{"formula": "F-terminated Si(100)-(2×1) (one F per dimer atom)", "case": "O atom (in C5H2F6O2; bonded to H and C; donating an H bond to O) of reacted hexafluoroacetylacetone (enol) (inserted into a surface Si-Si bond), θ = 0.85 nm⁻²", "xc": "PBEsol ΔSCF on r²SCAN+rVV10 geometries", "remark": "not checked against measurements; other products may be lower", "O 1s XPS chemical shift vs. O bonded to H and C in gaseous hexafluoroacetylacetone [eV]": -1.18}
{"formula": "reaction Mo((CH3)3CN)2(N(CH3)2)2* → Mo((CH3)3CN)2(CH3NCH2)(N(CH3)2)* + H* on Si-terminated tetragonal MoSi2(112) precovered with 4.8 CH3 per nm²", "case": "periodic surface cell of 1.65 square nanometres", "xc": "rev-vdW-DF2", "remark": "this method missed its lab check on clean surfaces' barriers; the barrier may be too high, as the path starts above the reactants' lowest state; the surface itself rearranges; the layer rearranges into a higher form than its reference, and a lower one may exist; it binds differently on the clean surface", "transition-state destabilization relative to the clean surface, both energies referenced to the gas (positive = less stable) [eV]": 3.00}
{"formula": "two-HF aqueous cleavage of the Si-O bond in the SiO_xN_y model cluster Si(NH2)3-OSiH3", "case": "associative route in 1 M pre-associated etchant with 3 extra explicit solvent waters", "xc": "ωB97M-V/C-PCM//B3LYP-D4", "remark": "this method missed its lab check; probably overstates the barrier, as another protonated group would leave first", "free energy of activation ΔG_act (25 °C, max. rise from reactants or any prior minimum) [kJ mol⁻¹]": 71.0, "log₁₀(k_TST/s⁻¹) per bond (25 °C, [preassociated etchant] = 1 M)": 0.3}
{"formula": "wurtzite ZnO", "sg": "P63mc, no. 186", "case": "Zn-site Ir, charge 0, spin 3/2, about C3v symmetry, nucleus: O with 4 Zn at 1.96 to 1.98 Å, 4.94 Å from the atom with the most spin, mean of 3 alike", "xc": "r²SCAN on HSE06 geometries", "remark": "in a test radical the isotropic part was over 25% off the all-electron value", "¹⁷O isotropic hyperfine coupling constant [MHz]": -1.37, "anisotropic ¹⁷O hyperfine coupling constant b (A∥ = a + 2b) [MHz]": -0.19}
{"formula": "near-interfacial In_Si defect with H incorporated in HfO2-on-Si(001)", "case": "3.0 Å below the upper HfO2/Si(001) interface (interface 1), in the Si", "xc": "DFT (r2SCAN)", "remark": "one site in one model; shallow levels aren't counted; its depth differs with its charge", "stable defect charge state q from VBM to CBM of Si [e]": 0.00}
{"formula": "polar orthorhombic (Pca21) Hf0.75Zr0.25O2 with Ga on 12.5% of the cation sites and compensating vacancies on 3.12% of the O sites", "case": "stress-free, one quasi-random Hf21Zr7Ga4O62 cell", "xc": "r²SCAN+rVV10", "remark": "not checked against measurements", "bulk modulus (Voigt–Reuss–Hill average) [GPa]": 193, "GH [GPa]": 88}
{"formula": "hexagonal La2O3", "sg": "P-3m1, no. 164", "case": "H-O pair (H_i–O_i), charge -1, at a 6-fold site of O, C2h symmetry, local vibrational mode: the 3rd highest of 5", "xc": "HSE06 at r²SCAN's lattice", "remark": "the structure may be metastable in r2SCAN", "harmonic frequency calculated in the 70-atom host supercell with one k-point [1/cm]": 1058}
{"formula": "wurtzite GaN", "case": "F-Mn pair (F_N–Mn_Ga), spin-polarized, total moment 4 μB at charge state 0 and 5 μB at charge state -1", "xc": "DD-r²SCAN", "remark": "one charge is never the lowest (negative U); may be a broken-symmetry spin state; it has rearranged away from the named sites; such values missed their lab check", "vertical photoionization energy for electron emission from charge state -1 [eV]": 1.82, "classical (Franck-Condon) emission energy for radiative hole capture at charge -1 [eV]": 1.87}